Calculated properties

When Cl₃KSr (P4/mbm, no. 127) is calculated with PBE, the me* is 0.46 m₀.

When ordered Sn₀.₃₇₅Si₀.₁₂₅Ge₀.₅ (R3, no. 146) ((0001) biaxial strain, ε∥ = +2%, ε⊥ = 0) is calculated with MACE-MPA-0 (machine-learned potential), the strain energy is 5.991 meV/atom and the direction-averaged in-plane stress σip (positive for tension) is 1.814 GPa.

When LuB3O6 (C2) is calculated with MACE-MPA-0 (machine-learned potential) (remark: without LO-TO splitting), the maximum zone-center phonon frequency (no LO-TO splitting) is 1430 cm⁻¹.

We ran PBE+U+D3(BJ) on KCuH2O2 (C2) and found that its me* is 0.79 m₀.

When NbTi (Pm3̄m, no. 221) is calculated with LDA (VWN) (remark: doubtful), the Fermi velocity averaged over the Fermi surface is 3.764 10⁵ m/s.

We ran PBE+rVV10L on AlTa (P4/mmm, no. 123) (remark: without LO-TO splitting) and found that its maximum zone-center phonon frequency (no LO-TO splitting) is 301 cm⁻¹.

We ran r²SCAN on B20 CoGe (external pressure of 4 GPa) (remark: without LO-TO splitting) and found that its maximum zone-center phonon frequency (no LO-TO splitting) is 308 cm⁻¹.

We ran PBEsol on Br₃Cs₂Ge₂I₃ (Cm, no. 8) and found that its length of lattice vector a is 8.139 Å, its cell length b is 8.085 Å, its lattice constant c is 11.40 Å, its crystal density is 4.566 g/cm³, its mean nearest-neighbour (NN) spacing is 2.928 Å and its interaxial angle β in the conventional cell is 90.57 °.

We ran TASK on goethite (FeHO₂) (Pnma, no. 62) (+3% equibiaxial strain in (010)) and found that its maximum site-projected spin moment is 4.142 Bohr magnetons. As measured, unstrained FeHO2 (goethite, Pnma) has an ordered moment of 3.8 μB (for Fe).

We ran LDA on AgInCuSn (Pm) (-2.4% biaxial strain in the (001) plane) and found that its volume per atom is 18.7 Å³/atom.

We ran PBE+U on Ag₅CoO₈Si₂ (C2, no. 5) and found that its volume per atom is 14.2 Å³/atom.

When ordered Si₁.₅Ge₀.₅C (Cc, no. 9) (+2.4% equibiaxial strain in (001)) is calculated with CHGNet 0.3.0 (machine-learned potential), the volume per atom is 13.5 Å³/atom.